Computed values

Calculations on the CsCl-type RuAl(110) / Ta-terminated rock-salt TaN(111) (3 atomic planes) / CsCl-type RuAl(110) junction (layers named in order from the bottom, domain matching 8:12:8 in surface cells, strain within 3%, close-packed rows offset in azimuth by 7° then 7° relative to the preceding layer) with RPBE (remark: the same calculation in r2SCAN missed its lab check; an idealized interface) yield an adhesive work between TaN and the RuAl above it of 4.57 J/m2.
Calculations on B20 PtAl (P213) with r2SCAN+rVV10//rev-vdW-DF2 yield a harmonic formation enthalpy at 298 K of -1.091 eV per atom.
Calculations on an O atom (bonded to 1 In, 1 Ga and 2 Zn; 3.82 Å from the defect) at interstitial H (charge -1; as H on metal; nearest metals In at 1.8 Å, Zn at 1.9 Å, In at 2.7 Å, Zn at 2.8 Å and Zn at 3.6 Å) in amorphous InGaZnO_x (In/Ga/Zn molar ratio 5/1/3) with HSE06 on r2SCAN geometries (remark: such values missed their lab check; a learned potential made the glass; usually not the lowest form at this charge; the sign means little, as η is near 1) yield a NQCC C_Q for ¹⁷O of 2.54 MHz.
Calculations on the dissociation of adsorbed CH3C(CH)OH into adsorbed CH3C(C)OH and H on Rh(111) with rev-vdW-DF2 (remark: not checked against measurements) yield a reaction energy E_rxn, non-interacting separate adsorbates of -0.52 eV.
Calculations on the reaction HfCl4 → HfCl3* + Cl* at a full inhibitor layer of acetylacetone (enol) (bound by Hacac → C5H7O2* + ½ H2; 2.7 per nm²), less one molecule per cell, on clean Cu(111) (surface cell area 1.48 nm²) with optB88-vdW//r2SCAN+rVV10 (remark: not checked against measurements) yield an E_TS relative to the separated reactants of -1.00 eV, a change in transition-state energy on inhibition, inhibited minus uninhibited, most favourable site on each surface of -0.29 eV and a reaction energy from the separated reactants to the adsorbed products of -1.07 eV.
With HSE06 on r2SCAN geometries, we obtain for an O atom (bonded to 1 In, 1 Ga and 1 Zn; 3.01 Å from the defect) at an O vacancy holding one H (charge -1; as H on metal; the missing O was bonded to 2 In and 1 Ga; nearest metals In at 1.9 Å, In at 2.5 Å, Ga at 3.1 Å, Ga at 3.7 Å and Ga at 3.8 Å) in amorphous InGaZnO4 (a-InGaZnO4) (remark: such values missed their lab check; a learned potential made the glass; it may ionize in a larger cell; metals trap two of the electrons, and in HSE06 such forms are almost never as stable as charge +1) a NQCC C_Q for ¹⁷O of 5.34 MHz.
With r2SCAN on r2SCAN+rVV10 geometries, we obtain for an O atom (bonded to C, and to Hf of the surface; O-C 1.17 Å, O-surface Hf 2.49 Å; one of 2 alike) of intact adsorbed W(CO)6 on hydroxylated monoclinic HfO2(-111), with 2.3 terminal OH and 2.3 bridging OH per nm² (coverage 0.76 per nm²) (remark: a bond of the surface opens) a ground-state partial charge on O from Bader analysis of -1.24 e, an atoms-in-molecules (AIM) charge on O with the core vacancy present and its charge counted of -0.76 e, a ΔN_Bader of the adsorbate (core-hole state minus ground state, overestimates charge transfer) of 0.15 and a max–min spread in initial-state O 1s chemical shifts among like atoms of 0.11 eV.
With ωB97M-V//ωB97X-D3(BJ), we obtain for the gas-phase reaction between WO2Cl2 and SiH3 yielding WO2Cl and SiH3Cl by abstraction (remark: this method missed its lab check on activation energies; strong spin-orbit coupling is left out) an activation enthalpy at 298 K relative to the separated reactants on the doublet surface of -20.5 kJ mol⁻¹.
Calculations on AuTe2Cl (Cmcm) (r2SCAN-relaxed structure, a < c < b) with DFT (r2SCAN) (remark: without dispersion, so weakly bound layers or chains may lie too far apart; its Fermi surface is small, so slight doping could change this greatly) yield a Sharvin conductance per unit area through the (111) plane of 0.0454 ×10¹⁵ S/m².
With DFT (LDA), we obtain for La-substituted polar orthorhombic Hf0.5Zr0.5O2 with La on 6.25% of cation sites and 1.56% of the O sites vacant to compensate it ((111)-oriented film at -3% biaxial strain, single Hf15Zr15La2O63 special quasirandom structure) (remark: not checked against measurements) a unit-cell edge length a of 5.155 Å, a cell parameter b of 4.989 Å and a c-axis length of 5.044 Å.
Calculations on the gas-phase reaction Ir(hfac)3 → Ir(hfac)2 + hfac (hfac: hexafluoroacetylacetonato) with PBE0-D3(BJ) yield an Ir-L bond length in the reactant (L = leaving ligand, bound through O) of 1.995 Å, a total Wiberg-Mayer bond index to the leaving ligand of 0.89, a total Bader charge of the departing ligand in the reactant complex of -0.57 e and a D_e to unrelaxed fragments of 552 kJ mol⁻¹.
Calculations on O interstitial migration in Mo3Si (Pm-3n) with r2SCAN+rVV10 + harmonic transition-state theory on rescaled r2SCAN geometries and vibrations (remark: not checked against measurements) yield a log₁₀ D (D in m²/s) at 100 °C of -18.2, a log₁₀ D (D in m²/s) at 400 °C of -13.0, a log₁₀ D (D in m²/s) at 800 °C of -10.6, an Arrhenius activation energy E_a of diffusion at 400 °C of 0.85 eV and a log10 of the diffusion pre-exponential factor D_0 (m²/s) at 400 °C of -6.6.
With PBEsol on r2SCAN geometries, we obtain for Cu-site Mo in Al2Cu (I4/mcm) (chemical-potential range limited by precipitation of the pure elements or by vacancies forming spontaneously, without other compounds as competing phases) (remark: not checked against measurements) a dissolution energy of Mo from bulk Mo (Cu-rich) of 1.26 eV and a dissolution energy of Mo from bulk Mo (Al-rich) of 0.74 eV.
Calculations on the reaction B-O + H2O → B-OH + H-O of one molecule with one B-O bond in Si28B6P4O75 model of BPSG with three B and two P for every 14 Si (single representative site, bond length 1.35 Å, bond angle 142° at the leaving O, nearest neighbors 3 O for the attacked B and 1 B and 1 Si for the leaving O) with r2SCAN on r2SCAN+rVV10 geometries (remark: not checked against measurements; the glass is a bond-switching model) yield a reactant complex energy with respect to the isolated molecule and the empty glass of -0.38 eV.
Calculations on F on P's site in zinc-blende BP (F-43m) (neutral, F relaxed off the site) with PBEsol (partly with r2SCAN force constants) + T-matrix and Boltzmann transport (remark: the same calculation in r2SCAN missed its lab check; from a small supercell, whose images affect the defect strongly) yield a lattice thermal conductivity κ_L (300 K, 1e17 defects/cm³) of 491 W m-1 K-1, a phonon thermal conductivity at 300 K and a defect density of 1 × 10¹⁸ cm⁻³ of 457 W m-1 K-1, a κ_ph (T = 300 K, n_def = 1 × 10¹⁹ cm⁻³) of 323 W m-1 K-1, a κ_latt(300 K) at a defect concentration of 1×10²⁰ cm⁻³ of 138 W m-1 K-1 and a lattice thermal conductivity (LTC) with 1 × 10^21 defects/cm^3 at T = 300 K of 47.1 W m-1 K-1.
Calculations on SiMe3Cl adsorbed on bare Si0.5Ge0.5(100), with buckled dimers (p(2×2)) (associative (non-dissociative) adsorption at 0.82 nm⁻²) with RPBE-D3//r2SCAN+rVV10 (remark: the same calculation in r2SCAN+rVV10 missed its lab check; one random arrangement of the alloy; at best metastable, as a reacted form is lower in r2SCAN+rVV10) yield an energy of adsorption, negative when adsorption is favorable of -0.46 eV.
With PBE0-D3(BJ), we obtain for the gas-phase reaction AlH(NMe2)2 → Al(NMe2)2 + H an Al-L bond length in the reactant (L = leaving ligand, bound through H) of 1.580 Å, a total Wiberg-Mayer bond index to the leaving ligand of 0.91, a relaxed force constant of the bond that breaks of 214 N/m, a total Bader charge of the departing ligand in the reactant complex of -0.74 e and a D_e to unrelaxed fragments of 360 kJ mol⁻¹.
Calculations on monoclinic P21/c ZrO2 with 12.5% cation-site Al doping and 3.12% of O sites vacant for charge compensation (fully relaxed, single Zr28Al4O62 SQS) with HSE06 on r2SCAN+rVV10 geometries (remark: not checked against measurements; the polar phase is strongly distorted) yield an energy relative to the polar orthorhombic Pca2_1 phase of -33.3 meV per formula unit.
Calculations on TiI3(a) → TiI2(a) + I(a) on Ti5Si3(0001)-Si/Ti with harmonic transition-state theory on r2SCAN+rVV10//rev-vdW-DF2 (remark: the same calculation in rev-vdW-DF2 missed its lab check on barriers; run without spin, with rev-vdW-DF2's change with spin added; the saddle is mainly another motion than the bond's breaking) yield a lg(k_fwd/s⁻¹) at 200 °C of 11.8, a lg(k_fwd/s⁻¹) at 300 °C of 11.9 and a lg(k_fwd/s⁻¹) at 400 °C of 11.9.
Calculations on the reaction N-AlCl2* + H → N-AlCl* + HCl (ligand's removal by a hydrogen atom; following N-H* + AlCl3 → N-AlCl2* + HCl; the grafted Al is bonded to one N and two NH2 of the surface) on AlN(10-10), with one NH2 on each top Al and one H on each top N (0.93 nm² cell) with transition-state theory on rev-vdW-DF2//r2SCAN+rVV10 (remark: not checked against measurements; the products lie above the transition state) yield a log₁₀ of the rate of crossing the barrier from the gas, per free site, in s⁻¹, at p = 1 Torr and T = 100 °C of -2.1, a log₁₀ of the rate of crossing the barrier from the gas, per free site, in s⁻¹, at p = 1 Torr and T = 200 °C of -0.5, a log₁₀ of the rate of crossing the barrier from the gas, per free site, in s⁻¹, at p = 1 Torr and T = 300 °C of 0.5 and a log₁₀ of the rate of crossing the barrier from the gas, per free site, in s⁻¹, at p = 1 Torr and T = 400 °C of 1.2.
With RPBE//rev-vdW-DF2, we obtain for the reaction AlI3* → AlI2* + I* on Mo(321) (remark: it probably has a faster way to split; no saddle, as the path falls straight to the products; a reactant or product has no intact minimum; further bonds break past the saddle) a barrier along the proposed path, relative to the gas-phase reactant of -3.44 eV.
With PBE0-D3(BJ)/SMD//B3LYP-D4 with 12 explicit outer waters, we obtain for the aqueous complexation of [TiO(H2O)5]²⁺ by C5H8O2 yielding [Ti(C5H7O2)(OH)(H2O)3]²⁺ + 2 H2O (ligand, in any protonation state: acetylacetonate) (remark: not checked against measurements, and ωB97M-V/SMD's mean absolute error on binding constants is 1.8 log units) a log K_eq at 25 °C of 6.9.
With DFT (r2SCAN), we obtain for diffusion of the interstitial C along the Σ3 (111)[1-10] symmetric tilt grain boundary in CsCl-type RhAl (remark: not checked against measurements) a segregation energy of the defect from the RhAl lattice interior (negative = trapped at the boundary) of -2.16 eV.
Calculations on an O atom (neighbours Ga at 1.84 Å (which has 4 O), Ga at 1.87 Å (4 O), In at 2.09 Å (5 O)) in amorphous InGaZnO_x (In/Ga/Zn molar ratio 1/3/6) (defect-free, melt-quenched sample 2) with r2SCAN ΔSCF (remark: not checked against measurements; a learned potential made the glass) yield a XPS chemical shift ΔE_b of the O 1s level relative to its mean in the defect-free film of 0.69 eV.